MnAu8 (I4/mmm) by r2SCAN+rVV10 -> net magnetization 0.00 Bohr magnetons per atom
orthorhombic InAsSe (Pnma) by G0W0@r2SCAN -> onset energy of fast electron-initiated impact ionization (G0W0) 5.13 eV, calculated E$_g$ (G0W0, as used in the ionization rates) 1.44 eV, onset energy of fast impact ionization for holes (G0W0) 4.2 eV, G_0W_0 lifetime τ$_e$ at E − E$_{CBM}$ = 15 eV 0.51 fs
hexagonal ScAlCO(10-10) surface (P6$_3$mc) by r2SCAN -> surface energy σ 1.62 J/m2
orthorhombic BaIn$_2$Te$_4$ (Cccm) by r2SCAN+rVV10 -> mass density 5.51 g/cm^3, decomposition energy ΔE$_d$ (compound minus competing phases) -56 meV per atom, E$_{coh}$ 3.46 eV atom⁻¹
VW2C2 (R-3m) by the Boltzmann equation for a metal (r2SCAN, scaled by Ziman's formula, with PBEsol's spin-orbit correction) -> electrical resistivity due to phonon scattering at 77 K in the Ziman approximation, using r2SCAN with any correction for spin-orbit interaction 5.87 μΩ·cm
monoclinic ScVO$_2$(TeO$_3$)$_2$ (P2$_1$/c) by strained cells' levels (r2SCAN, without spin-orbit coupling) -> conduction-band deformation potential 0.8 eV
Sr2GdMoO6 (P21/c) by r2SCAN+U -> rigidity modulus 66 GPa, E-modulus 171 GPa
tetragonal ordered Mg$_{0.4}$Cd$_{0.6}$Te$_{0.2}$S$_{0.8}$ (I-4m2) by AMSET (on r2SCAN's bands) -> μ$_n$ (photodiode) 189.7 cm² V⁻¹ s⁻¹, hole drift mobility in the photodiode 23.4 cm² V⁻¹ s⁻¹
ZnBe2Se3 (Cc) by r2SCAN -> r2SCAN phonon thermal conductivity in the a direction at 300 K from Boltzmann transport theory 20.08 W/(m·K), BTE-calculated b-direction phonon thermal conductivity κ$_{ph}$ at 300 K in r2SCAN 17.50 W/(m·K), c-axis phonon thermal conductivity κ$_{ph}$ at T = 300 K (Boltzmann transport equation, r²SCAN meta-GGA) 20.29 W/(m·K), r2SCAN BTE mean free path Λ$_{50}$ at 50% thermal conductivity accumulation at 300 K 200.6 nm, isotropic average of the lattice thermal conductivity tensor at 300 K without isotopic disorder (phonon Boltzmann equation, r2SCAN meta-GGA) 20.90 W/(m·K), Γ$_{4ph}$/Γ$_{total}$ of heat-carrying phonons at 300 K (r2SCAN, BTE) 6.3 %
Tc2Fe3Al3 (Immm), (001) surface by r2SCAN -> surface energy σ 1.81 J/m2
GaOF (Pmn21) by HSE06 -> net magnetization 0.00 Bohr magnetons per atom
Sr3Ca3Ru4O14 (P1) by r2SCAN (remark: the magnetic order is undecided) -> maximum local moment m$_{max}$ 1.20 μB, μ_0M_s 0.31 T, abs((N_↑ − N_↓)/(N_↑ + N_↓)) at E$_F$ 100 %, min(E$_{non}$-FM) − E$_{FM}$ 0.0 meV per magnetic atom
beta-selenium(IV) oxide (Pmc2$_1$) by HSE06+D3 -> calculated min. direct gap 5.64 eV, mass density 4.37 g/cm^3, decomposition energy ΔE$_d$ (compound minus competing phases) 7 meV per atom [experimental value: SeO2 (downeyite, P42/mbc): density 4.161 g/cm³ (X-ray)]
triclinic Li$_2$Mn$_3$O$_7$ (P-1) by r2SCAN -> rigidity modulus 54 GPa, E-modulus 138 GPa
trigonal ordered AgGa$_{0.5}$Al$_{0.5}$O$_2$ (P-3m1), temperature: 300, bands: hse06, carriers: holes, doping: 19 by phonons at Γ and the response to a field (r2SCAN) -> zero-frequency dielectric constant ε(0) given to AMSET 10.4, effective polar optical phonon energy 61 meV
chalcopyrite copper gallium disulfide by r2SCAN -> mass density 4.41 g/cm^3, decomposition energy ΔE$_d$ (compound minus competing phases) -69 meV per atom, E$_{coh}$ 3.86 eV atom⁻¹ [experimental value: density 4.38 g/cm³ (chalcopyrite, 298 K)]
orthorhombic Hg$_2$ZnS$_3$ (Cmc2$_1$), gap: HSE06, wavelength: 589, thickness: 500 by r2SCAN with independent particles and HSE06's gap, where absorption reaches 1 per μm -> photon energy at α = 1 × 10⁴ cm⁻¹ 1.39 eV
monoclinic Sc$_6$Se$_5$ (C2/m) by phonons alone in r2SCAN, at 300 K -> electronic mean free path ℓ at T = 300 K from r²SCAN, with any spin–orbit coupling correction included 2.9 nm, intrinsic (phonon-limited) resistivity ρ$_e$-ph at T = 300 K (r²SCAN plus SOC correction, if any) 113.30 μΩ·cm
zinc-blende aluminium phosphide by r2SCAN -> r2SCAN phonon thermal conductivity in the a direction at 300 K from Boltzmann transport theory 106.58 W/(m·K), BTE-calculated b-direction phonon thermal conductivity κ$_{ph}$ at 300 K in r2SCAN 106.58 W/(m·K), c-axis phonon thermal conductivity κ$_{ph}$ at T = 300 K (Boltzmann transport equation, r²SCAN meta-GGA) 106.58 W/(m·K), r2SCAN BTE mean free path Λ$_{50}$ at 50% thermal conductivity accumulation at 300 K 192.4 nm, isotropic average of the lattice thermal conductivity tensor at 300 K without isotopic disorder (phonon Boltzmann equation, r2SCAN meta-GGA) 106.58 W/(m·K), Γ$_{4ph}$/Γ$_{total}$ of heat-carrying phonons at 300 K (r2SCAN, BTE) 8.0 % [experimental value: thermal conductivity 90 W/(m K) (zincblende, 298 K)]
PtAg8 (I4/mmm) by Ziman's formula (on r2SCAN's electron-phonon coupling, with PBEsol's spin-orbit correction) -> d ln ρ$_e$-ph/dT at T = 300 K (r2SCAN, SOC-corrected where applicable) 0.348 % per K
AsTe2 (C2/m) by rev-vdW-DF2 -> enthalpy of formation 0.04 eV atom⁻¹
cubic Tc$_6$Ru$_2$H (Fm-3m) by r2SCAN -> volume per atom 12.8 A^3/atom
monoclinic Sn$_2$O$_3$ (ditin trioxide) (P2$_1$/c) by r2SCAN -> net magnetization 0.00 Bohr magnetons per atom
tetragonal MgGeTeO$_6$ (P4$_2$nm) by DD-r2SCANH with spin-orbit coupling -> calculated band-gap energy 4.35 eV